At the r²SCAN+rVV10 level, scheelite-type PuGeO4 (remark: the magnetic order is undecided) shows a net magnetic moment of 0.00 μB per atom.